Calculated properties

Q: What does LC-ωPBE-D3(BJ)/SMD//B3LYP-D4 give for silicon–fluorine bond hydrolysis in Si(OH)F2-F by liquid water (neat H₂O, associative path, 3 added explicit H₂O) (remark: this method missed its lab check)?
A: The ΔG‡ at 25 °C (maximum rise in G from the reactants or any prior minimum) is 31.9 kJ mol⁻¹ and the log10(k_Eyring/s⁻¹) per bond at 25 °C in pure water is 7.2.

Task: estimate the rev-vdW-DF2//r2SCAN+rVV10 result for the reaction C3H7Cl2Si* + H* → C3H8 + Cl2Si* at a full inhibitor layer of trichloro(propyl)silane (bound by Si(nPr)Cl3 + H* → SiC3H7Cl2* + HCl; 2.7 per nm²) on amorphous Al2O3 with 7.2×10¹⁴ OH/cm² (1.11 nm² periodic slab model) (remark: r2SCAN+rVV10 missed its lab check on layers' densities and losses; a lower path may exist; one patch of a glass that a learned potential made; the saddle may be that of another motion; the slab has a lower form).
Answer: activation energy (E_act) 2.24 eV

Task: estimate the CCSD(T)//ωB97X-D3(BJ) result for the gas-phase dissociative electron attachment e⁻ + GaMe2Et → GaMe2⁻ + C2H5 (remark: not checked against measurements).
Answer: thermodynamic threshold energy at 0 K 2.03 eV

Task: estimate the r2SCAN+rVV10 result for a Pca2_1 Hf0.5Zr0.5O2 (010) slab in vacuum (6 cation layers) (polar axis c, Hf and Zr in alternate planes, with 1 × (3 O replaced by 2 N) on each face per 27 Å² cell) (remark: not checked against measurements; the k-mesh can miss a band edge).
Answer: depth of the valence band maximum below the higher of the two surface vacuum levels 6.53 eV, depth of the valence band maximum below the lower of the two surface vacuum levels 5.15 eV, E_EA on the high-vacuum-level side of the film 4.08 eV, E_vac − E_CBM on the side where the vacuum level is lower 2.70 eV and calculated band gap E_g (counting any surface states) 2.45 eV

Q: What does r2SCAN meta-GGA give for solute In atoms in scandium trialuminide [Pm-3m] (Δμ_i ≤ 0 and vacancy E_f ≥ 0 as the only bounds on the rich limits, no limits from other compounds) (remark: this method missed its lab check)?
A: The equilibrium activation energy Q for diffusion via Al vacancies in the Al-rich limit, measured from its lowest-energy site is 2.47 eV and the equilibrium activation energy for diffusion by the Al vacancy mechanism, relative to its most stable site (Sc-rich limit) is 1.82 eV.

Q: What does r2SCAN + Boltzmann transport give for φ-AgIn2 [I4/mcm] (remark: this method missed its lab check)?
A: The a-axis electron mean free path at 295 K, ρλ/ρ_ph is 7.63 nm, the c-axis electron mean free path at 295 K, ρλ/ρ_ph is 7.04 nm, the λ_e along a (current-weighted, T = 295 K) is 8.30 nm and the current-weighted electron mean free path along the c axis at 295 K is 7.98 nm.

Task: estimate the r2SCAN+rVV10 result for YAlO3 crystallized in a perovskite lattice (Pnma, cell relaxed at zero pressure, pseudocubic frame with a ≤ b ≤ c) (remark: not checked against measurements).
Answer: mean metal–anion–metal bridging angle between octahedra 152.6 degrees and largest cell-angle deviation Δθ_max from 90° 1.5 degrees

Task: estimate the rev-vdW-DF2 with HSE06 band edges result for Si(i) in zinc selenide (using elemental reference phases for the atomic chemical potentials) (remark: a lower state may be missing; not checked against measurements).
Answer: midgap formation energy 3.35 eV and preferred defect charge q with the electron chemical potential at mid-gap 2 e